According to DFT-HSE06, C_{Si}-Ge_{Si} in beta-Si3N4 (charge -1, spin 1/2, about C1 symmetry, nucleus: Si with 4 N at 1.72 to 1.74 Å, 2.49 Å from the atom with the most spin) has a Voronoi spin population of the atom of 0.034 electrons, a l = 0 projected spin population in the atom's PAW sphere of 0.006 electrons, a p-projected spin magnetization within the atom's PAW sphere of 0.009 electrons and an atomic d spin population ρd (PAW sphere) of 0.008 electrons.

According to r2SCAN+rVV10, the band of the antisymmetric Al-O stretch of O bonded to three Al and Hf (mixed with the motion of the slab's own bonds; one mode per cell) at the reacting site after the step O-H* + HfCl4 → O-HfCl3* + HCl on amorphous Al2O3 with 7.2 OH/nm² (simulation cell of 1.1 nm²) (remark: one small patch, and a learned potential made the glass; other bonds also changed, which the equation doesn't show; the product may have lower forms) has an average interatomic distance in the bonds that stretch of 1.855 Å, a Cartesian force constant of the bonded pair projected onto the bond axis of 6.8 eV/Å² and a relative contribution of the named vibration to the band of 65 %.

At the RPBE on r2SCAN+rVV10 geometries level, single Cs atom on freestanding monolayer 1H-WSe2 with one W and its six coordinating Se atoms removed (remark: not checked against measurements; the empty opening is metastable; leaving the opening costs more) shows a through-sheet diffusion barrier from where the atom lands of 1.48 eV.

At the optB88-vdW//rev-vdW-DF2 level, CHCHCCO adsorbed on the Ir (100) facet (remark: the same calculation in rev-vdW-DF2 missed its lab check) shows a ΔE_form with CH4, H2O and H2 gases as the energy reference of 3.80 eV.

At the rev-vdW-DF2 level, Al(CH3)2I adsorbate on D0₂₃-type ZrAl3(110), Al termination (remark: this method missed its lab check on binding energies; some starts fell apart, so it may be short-lived) shows a Gibbs adsorption energy within the harmonic approximation at 200 °C and 10 Pa of -0.07 eV, a Gibbs adsorption energy within the harmonic approximation at 300 °C and 10 Pa of 0.22 eV and a Gibbs adsorption energy within the harmonic approximation at 400 °C and 10 Pa of 0.50 eV.

According to DFT-r2SCAN, a Ga atom (bonded to 5 O; 3.31 Å from the defect) at interstitial H (charge -1; as H on metal; nearest metals Zn at 1.7 Å, Ga at 2.0 Å, In at 2.2 Å, In at 2.3 Å and Zn at 2.9 Å) in amorphous In-Ga-Zn oxide (In:Ga:Zn = 2:3:1) (remark: such values missed their lab check; a learned potential made the glass; usually not the lowest form at this charge) has a C_Q(⁷¹Ga) of -11.8 MHz and an asymmetry parameter η of the electric field gradient tensor of 0.75.

According to HSE06-D3//r2SCAN+rVV10, GeH4 adsorbed on aminated monoclinic HfO2(001), with 3.8 bridging NH2 and 3.8 bridging OH per nm² (adsorbed as the whole molecule, 0.95 per square nanometre) (remark: not checked against measurements; the surface is metastable, as it has a lower form) has an adsorption energy (negative if bound) of -0.42 eV.

According to LDA on PBEsol geometries, random vacancies on the La sublattice of Al2La in No. 227 (5.9 defects per 100 lattice sites, i.e. 18% of the La sublattice) has a g(EF), electronic density of states per atom at the Fermi level of 0.53 states/(eV atom).

At the LDA on r2SCAN+rVV10 geometries level, a ferroelectric Pca2_1 Hf0.5Zr0.5O2(001) film sandwiched between Ta-terminated TaN(111) electrodes under short-circuit conditions (t = 8 cation layers, ordered alloy, B1 TaN strain-matched to the film, abrupt monodomain model, P = 0 for cubic fluorite, 1/2 excess H per outermost cation at the top interface, P pointing from bottom to top) (remark: not checked against measurements; an electrode reconstructed) shows an E⊥ in the film (normal to the film plane, negative if opposing P) of 0.2 MV/cm.

According to DFT-r2SCAN, Ar_{i} diffusion in Ni2Si in No. 62 (in its equilibrium configuration Ar kicks out a host Si atom and occupies its site) (remark: not checked against measurements; the whole cell distorts with the interstitial, so it may depend much on the cell's size; the small cell strains the interstitial, raising its energy; the small cell strains the saddle, raising its energy; one hop wasn't confirmed by a DFT saddle, so a barrier may be higher; a lower path may have been missed; reaching this path from the most stable site may cost more) has an activation barrier for 3D migration neglecting zero-point vibrational energy of 1.08 eV and a migration energy for three-dimensional diffusion including zero-point energy of 1.06 eV.

At the DFT-PBEsol level, O diffusion along the coincidence interface of Rh(111) with O-terminated α-quartz SiO2(0001) (matched at 13:4 surface cells, rotated by 13.9°, SiO2 strained by -1.5% and -1.5%) (remark: the same calculation in r2SCAN missed its lab check; an idealized interface; some host atoms leave their sites in the lowest form) shows an energy of interstitial O above the most favourable O configuration there of 0.00 eV.

At the binary-encounter-Bethe (BEB) theory on G0W0 levels//ωB97X-D3(BJ) level, gaseous La(NH2) (name: amidolanthanum) (remark: not checked against measurements) shows a Maxwellian electron-impact ionization rate coefficient at Te = 2 eV of 6.6e-15 m³/s, a Maxwellian electron-impact ionization rate coefficient at Te = 3 eV of 2.1e-14 m³/s, a Maxwellian electron-impact ionization rate coefficient at Te = 5 eV of 6.1e-14 m³/s and a Maxwellian electron-impact ionization rate coefficient at Te = 10 eV of 1.6e-13 m³/s.

According to r2SCAN ΔSCF on r2SCAN+rVV10 geometries, a surface O atom (bonded to H and 2 Zn; accepting an H bond from O; 0.2 Å above the adsorbate-free surface's top heavy atom) beside intact adsorbed H2O on hydroxylated wurtzite ZnO(0001), with 5.6 bridging OH per nm² (coverage 0.92 per nm²) (remark: the slab has an unscreened polarization field; the slab's own field lowers the top's lines by roughly 0.2 eV against the substrate's; a bond of the surface opens) has an O 1s BE (vs. E_vac of the adsorbate-free surface, one-point calibration to experiment) of 534.45 eV, a binding energy offset of the oxygen 1s photoemission peak from the substrate's own peak of 1.17 eV and an initial-state O 1s chemical shift referenced to the substrate signal of 0.09 eV.

According to DFT-r2SCAN, B_Si substitutional defect at the coincidence-site interface of tetragonal-phase MoSi2(110) and N-terminated WC-structured TaN(0001) (substitutional on Si (2.1 Å from the interface plane, one solute per 0.71 nm²), 4:9 commensurate cells, misorientation 0.1°, TaN strains 2.8% and 2.5%) (remark: not checked against measurements; an idealized interface, with no sites tried inside the TaN) has a solute segregation energy, referenced to a substitutional site in bulk MoSi2 (negative values favour segregation) of -0.58 eV.

At the PBE0-D3(BJ)/SMD//B3LYP-D4 level, OH⁻-induced Si–C bond scission in Si(OH)3–CH3 (low-k OSG cluster model) in aqueous solution (no additional explicit H2O molecules, 1 mol/L etchant, associative route) (remark: this method missed its lab check; B3LYP-D4 and ωB97M-V disagree, so the saddle may be misplaced; with so few waters the barrier may be far off) shows a maximum Gibbs energy rise from the reactants or any minimum to a later transition state at 25 °C of 114.8 kJ mol⁻¹ and a decadic logarithm of the Eyring–Polanyi rate per bond in s⁻¹ at 25 °C with etchant at 1 mol dm⁻³ of -7.3.

At the r2SCAN-D4//ωB97X-D3(BJ) level, the gas-phase dissociative electron attachment e⁻ + NbF5(SMe2) → NbF5⁻ + Me2S (remark: not checked against measurements) shows a thermodynamic energy threshold E_thr at 0 K of -0.63 eV.

At the DFT-r2SCAN level, a Zn atom (bonded to 5 O at 2.03 to 2.20 Å) in amorphous InZnO_x (In/Zn = 5/1) (defect-free quenched configuration #3) (remark: such values missed their lab check; a learned potential made the glass) shows a ⁶⁷Zn quadrupolar coupling constant C_Q of 18.2 MHz and an asymmetry parameter η of the electric field gradient tensor of 0.82.

At the r2SCAN+rVV10//rev-vdW-DF2 level, AlH(CH3)2* ⟶ AlH(CH3)* + CH3* on Al-terminated θ-CuAl2(001) with an hfac areal density of 2.2 per nm² (1.83 nm² cell, hfac: hexafluoroacetylacetonate) (remark: this method puts whole depositions too far uphill; the layer rearranges into a lower form than its reference; the surface itself rearranges; the search may have missed a lower arrangement of the layer) shows an energy of reaction with all species adsorbed separately of -0.07 eV.

According to RPBE on r2SCAN geometries, Be migration by the vacancy mechanism in AuAl2 in Fm-3m (on Al's site, paired with a vacancy of Al) (remark: not checked against measurements) has a solute–vacancy binding energy (positive = attractive) of 0.01 eV.

According to BEEF-vdW + harmonic transition-state theory on rescaled rev-vdW-DF2 geometries and vibrations, outward diffusion of H at the Mo(100) surface (1.3 H atoms/nm², from its most stable site up to 2.15 Å deep to that on the surface, no tunneling) (remark: the same calculation in rev-vdW-DF2 missed its lab check; rough, as the saddle is mainly a motion of other atoms) has a log₁₀ k (T = 200 °C, k in s⁻¹) of 12.7, a log₁₀ k (T = 300 °C, k in s⁻¹) of 12.9 and a log₁₀ k (T = 400 °C, k in s⁻¹) of 12.9.

At the binary-encounter-Bethe (BEB) theory on G0W0 levels//ωB97X-D3(BJ) level, gaseous SiEt(OMe) (name: ethyl(methoxo)silicon) (remark: not checked against measurements) shows a Maxwellian electron-impact ionization rate coefficient at Te = 2 eV of 5.5e-16 m³/s, a Maxwellian electron-impact ionization rate coefficient at Te = 3 eV of 3.7e-15 m³/s, a Maxwellian electron-impact ionization rate coefficient at Te = 5 eV of 2.2e-14 m³/s and a Maxwellian electron-impact ionization rate coefficient at Te = 10 eV of 1.1e-13 m³/s.

According to DFT-r2SCAN, an O atom (bonded to 1 Ga and 2 Zn at 1.81 to 1.97 Å) (the lower in coupling of 2 such) in a-In–Ga–Zn–O with cation ratio In:Ga:Zn = 1:3:6 (defect-free quenched configuration #8) (remark: such values missed their lab check; a learned potential made the glass; the sign means little, as η is near 1) has an electric quadrupole coupling constant C_Q of the O-17 nucleus of -4.44 MHz and an asymmetry parameter η of the electric field gradient tensor of 0.96.

According to LAK with a full core hole on r2SCAN geometries, an O atom (neighbours Ga at 1.96 Å (which has 5 O), Ga at 2.02 Å (5 O), In at 2.14 Å (5 O), Ga at 2.24 Å (6 O)) in amorphous InGaO_x (In/Ga = 1/2) (non-defective cell, melt-quench realization 1, spectrum broadened by 1 eV, photon energies calibrated using the experimental ZnO peak) (remark: not checked against measurements; a learned potential made the glass) has a cross section at the 1st of 3 maxima in the O K-edge NEXAFS spectrum of 1.35 Mb, a σ_peak (O K-edge, 2nd of 3 peaks) of 0.66 Mb and an O K-edge XANES intensity at the top of peak 3 of 3 (as a cross section) of 0.40 Mb.

At the DFT (LDA) level, the perovskite compound PbTiO3 ((111) thin film under +2% biaxial strain, SG Cm, pseudocubic a ≤ b ≤ c) (remark: the same calculation in r2SCAN+rVV10 missed its lab check; the cell is polar, so this may be a frozen ferroelectric's response; r2SCAN+rVV10 missed a lab check of how strain shifts anatase's soft mode) shows an ω_soft (E ∥ a) of 50 cm-1, a frequency of the b-polarised soft phonon of 50 cm-1, a polar soft-mode frequency ωSM along c of 73 cm-1, a Δε_soft/ε_ion along a of 0.63, a b-axis soft-mode contribution normalized to the b-axis ionic dielectric constant of 0.63 and a soft-mode fraction of the ionic dielectric constant along c of 0.57.